amorphous Ga-Zn oxide (Ga:Zn = 5:1), Ga atom (bonded to 4 O; 2.46 Å from the defect) at an O vacancy with two H 2.7 and 4.2 Å away (charge +2; as one H on metal and a hydroxyl; the missing O was bonded to 3 Ga; the metals nearest to the vacant site are Ga at 2.0 Å, Ga at 2.1 Å, Ga at 2.4 Å, Ga at 2.8 Å and Ga at 3.4 Å) by r2SCAN (remark: not checked against measurements; a learned potential made the glass; without the cell's charged background, about 0.2 eV higher per unit of positive charge; with the core hole its sign may differ) => initial-state ΔBE(Ga 1s) vs. the Ga mean in the defect-free film -0.20 eV, initial-state contribution to the Ga 1s binding energy shift, referenced to the same atom with no defect present -0.42 eV
amorphous In-Ga-O with In:Ga = 2:1, Ga atom (bonded to 4 O; 3.48 Å from the defect) at an O vacancy (charge 0; the missing O was bonded to 4 In; nearest metals In at 1.7 Å, In at 1.9 Å, In at 2.3 Å, In at 2.4 Å and Ga at 3.5 Å) by r2SCAN (remark: not checked against measurements; a learned potential made the glass; it may ionize in a larger cell; with the core hole its sign may differ) => initial-state ΔBE(Ga 1s) vs. the Ga mean in the defect-free film -0.03 eV, initial-state contribution to the Ga 1s binding energy shift, referenced to the same atom with no defect present 0.15 eV
amorphous In-Ga-O with In:Ga = 1:2, Ga atom (bonded to 5 O; 3.10 Å from the defect) at interstitial H (charge +1; as a hydroxyl; nearest metals Ga at 2.3 Å, In at 2.7 Å, Ga at 3.1 Å, In at 3.3 Å and Ga at 3.3 Å) by r2SCAN (remark: not checked against measurements; a learned potential made the glass; without the cell's charged background, about 0.2 eV higher per unit of positive charge; with the core hole its sign may differ) => initial-state ΔBE(Ga 1s) vs. the Ga mean in the defect-free film 0.45 eV, initial-state contribution to the Ga 1s binding energy shift, referenced to the same atom with no defect present 0.09 eV
amorphous InGaZnO_x (In/Ga/Zn molar ratio 2/3/1), Ga atom (bonded to 4 O; 2.61 Å from the defect) at interstitial H (charge +1; as a hydroxyl; nearest metals Ga at 2.3 Å, Ga at 2.6 Å, In at 2.6 Å, In at 3.0 Å and Ga at 3.0 Å) by r2SCAN (remark: not checked against measurements; a learned potential made the glass; without the cell's charged background, about 0.2 eV higher per unit of positive charge; with the core hole its sign may differ) => initial-state ΔBE(Ga 1s) vs. the Ga mean in the defect-free film 0.20 eV, initial-state contribution to the Ga 1s binding energy shift, referenced to the same atom with no defect present 0.10 eV
amorphous In-Ga oxide (In:Ga = 1:1), Ga atom (bonded to 5 O; 3.24 Å from the defect) at an O vacancy holding one H (charge -1; as H on metal; the missing O was bonded to 1 In and 2 Ga; nearest metals Ga at 1.7 Å, In at 2.0 Å, Ga at 3.0 Å, Ga at 3.5 Å and Ga at 3.5 Å) by r2SCAN (remark: not checked against measurements; a learned potential made the glass; it may ionize in a larger cell; metals trap two of the electrons, and in HSE06 such forms are almost never as stable as charge +1; includes a lasting rearrangement of the glass; without the cell's charged background, about 0.2 eV higher per unit of positive charge; with the core hole its sign may differ) => initial-state ΔBE(Ga 1s) vs. the Ga mean in the defect-free film 0.32 eV, initial-state contribution to the Ga 1s binding energy shift, referenced to the same atom with no defect present 0.43 eV
amorphous Ga-Zn-O with Ga:Zn = 2:1, Ga atom (bonded to 4 O; 3.11 Å from the defect) at interstitial H (charge +1; as a hydroxyl; nearest metals Zn at 2.3 Å, Ga at 2.4 Å, Zn at 2.8 Å, Ga at 3.0 Å and Ga at 3.1 Å) by r2SCAN (remark: not checked against measurements; a learned potential made the glass; without the cell's charged background, about 0.2 eV higher per unit of positive charge; with the core hole its sign may differ) => initial-state ΔBE(Ga 1s) vs. the Ga mean in the defect-free film 0.18 eV, initial-state contribution to the Ga 1s binding energy shift, referenced to the same atom with no defect present 0.02 eV
underdense amorphous InGaZnO₄ of density 4.75 g/cm³, Ga atom (bonded to 4 O; 3.30 Å from the defect) at an O vacancy with one H 4.1 Å away (charge +1; as H on metal; the missing O was bonded to 2 Ga and 1 Zn; the metals nearest to the vacant site are Zn at 2.0 Å, Ga at 2.5 Å, Ga at 3.3 Å, In at 3.6 Å and In at 3.7 Å) by r2SCAN (remark: not checked against measurements; a learned potential made the glass; includes a lasting rearrangement of the glass; without the cell's charged background, about 0.2 eV higher per unit of positive charge; with the core hole its sign may differ) => initial-state ΔBE(Ga 1s) vs. the Ga mean in the defect-free film 0.41 eV, initial-state contribution to the Ga 1s binding energy shift, referenced to the same atom with no defect present -0.05 eV
amorphous In-Ga-O with In:Ga = 3:1, Ga atom (neighbours O at 1.82, 1.83, 1.88 and 1.94 Å; nearest metal In at 3.03 Å), quenched structure 8, no defects by r2SCAN (remark: not checked against measurements; a learned potential made the glass) => initial-state ΔBE(Ga 1s) vs. the Ga mean in the defect-free film 0.19 eV
amorphous InGaZnO_x (In/Ga/Zn molar ratio 3/1/1), Ga atom (bonded to 4 O; 3.37 Å from the defect) at an O vacancy holding one H (charge +1; as H on metal; the missing O was bonded to 2 In and 1 Ga; nearest metals Ga at 1.8 Å, In at 2.1 Å, In at 2.6 Å, In at 3.2 Å and In at 3.7 Å) by r2SCAN (remark: not checked against measurements; a learned potential made the glass; without the cell's charged background, about 0.2 eV higher per unit of positive charge; with the core hole its sign may differ) => initial-state ΔBE(Ga 1s) vs. the Ga mean in the defect-free film 0.03 eV, initial-state contribution to the Ga 1s binding energy shift, referenced to the same atom with no defect present 0.06 eV
amorphous InGaZnO_x (In/Ga/Zn molar ratio 1/2/1), Ga atom (bonded to 4 O; 3.48 Å from the defect) at interstitial H (charge -1; as H on metal; nearest metals Ga at 1.5 Å, Ga at 2.6 Å, Ga at 2.8 Å, Ga at 3.4 Å and Zn at 3.4 Å) by r2SCAN (remark: not checked against measurements; a learned potential made the glass; usually not the lowest form at this charge; includes a lasting rearrangement of the glass; without the cell's charged background, about 0.2 eV higher per unit of positive charge; with the core hole its sign may differ) => initial-state ΔBE(Ga 1s) vs. the Ga mean in the defect-free film -0.20 eV, initial-state contribution to the Ga 1s binding energy shift, referenced to the same atom with no defect present 0.22 eV
amorphous Ga-Zn-O with Ga:Zn = 1:1, Ga atom (bonded to 4 O; 3.84 Å from the defect) at an O vacancy holding one H (charge +1; as H on metal; the missing O was bonded to 1 Ga and 3 Zn; nearest metals Zn at 2.0 Å, Zn at 2.0 Å, Ga at 2.1 Å, Zn at 2.1 Å and Ga at 3.2 Å) by r2SCAN (remark: not checked against measurements; a learned potential made the glass; without the cell's charged background, about 0.2 eV higher per unit of positive charge; with the core hole its sign may differ) => initial-state ΔBE(Ga 1s) vs. the Ga mean in the defect-free film 0.13 eV, initial-state contribution to the Ga 1s binding energy shift, referenced to the same atom with no defect present -0.06 eV
amorphous Ga-Zn-O with Ga:Zn = 1:2, Ga atom (bonded to 6 O; to 5 O without the defect; 2.44 Å from the defect) at interstitial H (charge -1; as a hydroxyl; nearest metals Ga at 2.4 Å, Ga at 2.6 Å, Zn at 2.6 Å, Zn at 2.8 Å and Zn at 3.0 Å) by r2SCAN (remark: not checked against measurements; a learned potential made the glass; metals trap two of the electrons, and in HSE06 such forms are almost never as stable as charge +1; without the cell's charged background, about 0.2 eV higher per unit of positive charge; with the core hole its sign may differ) => initial-state ΔBE(Ga 1s) vs. the Ga mean in the defect-free film 0.21 eV, initial-state contribution to the Ga 1s binding energy shift, referenced to the same atom with no defect present 0.02 eV
amorphous InGaZnO_x (In/Ga/Zn molar ratio 1/3/6), Ga atom (bonded to 4 O; 2.75 Å from the defect) at interstitial H (charge -1; as H on metal; nearest metals Zn at 1.7 Å, Ga at 1.9 Å, Ga at 2.8 Å, In at 2.8 Å and Zn at 2.9 Å) by r2SCAN (remark: not checked against measurements; a learned potential made the glass; usually not the lowest form at this charge; without the cell's charged background, about 0.2 eV higher per unit of positive charge; with the core hole its sign may differ) => initial-state ΔBE(Ga 1s) vs. the Ga mean in the defect-free film -0.23 eV, initial-state contribution to the Ga 1s binding energy shift, referenced to the same atom with no defect present 0.03 eV
amorphous InGaZnO_x (In/Ga/Zn molar ratio 1/4/1), Ga atom (with a share of the trapped electrons; neighbours O at 1.89, 1.94 and 2.01 Å; nearest metal Ga at 2.56 Å; 1.5 Å from the defect) at an O vacancy holding one H (charge -1; as H on metal; the missing O was bonded to 3 Ga and 1 Zn; nearest metals Ga at 1.5 Å, Ga at 1.8 Å, Zn at 2.2 Å, Ga at 2.4 Å and Zn at 3.4 Å) by r2SCAN (remark: not checked against measurements; a learned potential made the glass; it may ionize in a larger cell; metals trap two of the electrons, and in HSE06 such forms are almost never as stable as charge +1; without the cell's charged background, about 0.2 eV higher per unit of positive charge; with the core hole its sign may differ) => initial-state ΔBE(Ga 1s) vs. the Ga mean in the defect-free film -0.19 eV, initial-state contribution to the Ga 1s binding energy shift, referenced to the same atom with no defect present -0.10 eV
amorphous In-Ga oxide (In:Ga = 1:5), Ga atom (bonded to 4 O; 2.83 Å from the defect) at interstitial H (charge -1; as a hydroxyl; nearest metals Ga at 2.3 Å, Ga at 2.6 Å, In at 2.7 Å, Ga at 2.8 Å and Ga at 3.1 Å) by r2SCAN (remark: not checked against measurements; a learned potential made the glass; metals trap two of the electrons, and in HSE06 such forms are almost never as stable as charge +1; without the cell's charged background, about 0.2 eV higher per unit of positive charge; with the core hole its sign may differ) => initial-state ΔBE(Ga 1s) vs. the Ga mean in the defect-free film 0.02 eV, initial-state contribution to the Ga 1s binding energy shift, referenced to the same atom with no defect present -0.26 eV
amorphous In-Ga-Zn oxide (In:Ga:Zn = 2:1:1), Ga atom (bonded to 4 O; to 5 O without the defect; 2.21 Å from the defect) at an O vacancy (charge +2; the missing O was bonded to 1 In and 2 Ga; nearest metals Ga at 1.7 Å, Ga at 2.2 Å, In at 2.3 Å, Zn at 3.1 Å and In at 3.3 Å) by r2SCAN (remark: not checked against measurements; a learned potential made the glass; includes a lasting rearrangement of the glass; without the cell's charged background, about 0.2 eV higher per unit of positive charge; with the core hole its sign may differ) => initial-state ΔBE(Ga 1s) vs. the Ga mean in the defect-free film 0.12 eV, initial-state contribution to the Ga 1s binding energy shift, referenced to the same atom with no defect present 0.35 eV
amorphous Ga-Zn-O with Ga:Zn = 1:5, Ga atom (bonded to 5 O; to 4 O without the defect; 3.39 Å from the defect) at an O vacancy holding one H (charge +1; as H on metal; the missing O was bonded to 2 Ga and 1 Zn; nearest metals Ga at 1.7 Å, Zn at 2.0 Å, Ga at 2.9 Å, Zn at 3.1 Å and Ga at 3.4 Å) by r2SCAN (remark: not checked against measurements; a learned potential made the glass; without the cell's charged background, about 0.2 eV higher per unit of positive charge; with the core hole its sign may differ) => initial-state ΔBE(Ga 1s) vs. the Ga mean in the defect-free film 0.23 eV, initial-state contribution to the Ga 1s binding energy shift, referenced to the same atom with no defect present 0.20 eV